According to PBEsol, Si: silicon with 1 Ge and 1 Sb added, and 3 Si removed, in charge state −1, structure 6719ea has a total energy change from the initial state of -0.64 eV.